Calculated properties

We ran r²SCAN on oxygen vacancy near the a-Al2O3/a-SiO2 interface (z = 0.5 Å into amorphous SiO2, with z = 0 at interface 1) (remark: one site in one model; includes a wider rearrangement of the stack; the same calculation in HSE06 missed its lab check) and found that its transition level above valence band of amorphous Al2O3 (+2/0) is 1.57 eV. When the As_Ga substitutional defect near the Al2O3/In0.5Ga0.5As(110) interface (In0.5Ga0.5As side of interface 2, 5.0 Å in, lower In0.5Ga0.5As (110) face against Al2O3, 4 As first neighbours) is calculated with HSE06 (remark: one site in one model; this method missed its lab check), the transition level above valence band of amorphous Al2O3 (+1/0) is 3.74 eV and the transition level below conduction band of amorphous Al2O3 (+1/0) is 1.70 eV.